Formula & Symmetry & Case & Theory & Remark & Surface energy σ [J/m2] \\
\hline
CoPtCu$_4$(11-20) surface & P-3m1 & 7.8 Å slab & r²SCAN+rVV10 & doubtful: it includes the strain energy of another functional's geometry & 2.18 \\
Bi$_3$AsTe$_3$(010) surface & P2$_1$/m & 10.8 Å slab & r2SCAN & doubtful: it includes the strain energy of another functional's geometry & 0.39 \\
tin monosulfide(100) surface & I4/m & 5.5 Å slab & PBEsol & - & 0.11 \\
Cr$_2$Rh$_3$Zn(101) surface & P4/mmm & 8.5 Å slab & r2SCAN & - & 2.23 \\